First-principles data

* La₅YN₄ (space group C2/m, no. 12): r2SCAN total magnetic moment per atom 0.02 μ_B/atom